First-principles data

| Crystal | System | Functional | Remark | Zn 1s BE shift (initial state only) vs. mean Zn BE of the defect-free film [eV] | Zn 1s binding energy shift in the initial-state approximation, relative to the same atom without the defect [eV] |
|---|---|---|---|---|---|
| amorphous InGaZnO4 (a-InGaZnO4) | Zn atom (neighbours O at 1.89, 1.95 and 1.99 Å; H at 1.75 Å; nearest metal Ga at 2.97 Å; 1.75 Å from the defect) at an O vacancy holding one H (charge +1; as H on metal; the missing O was bonded to 1 In and 2 Zn; nearest metals Zn at 2.0 Å, In at 2.1 Å, Zn at 2.3 Å, Ga at 2.8 Å and Ga at 3.0 Å) | r²SCAN | not checked against measurements; a learned potential made the glass; without the cell's charged background, about 0.2 eV higher per unit of positive charge; with the core hole its sign may differ | 0.56 | 0.97 |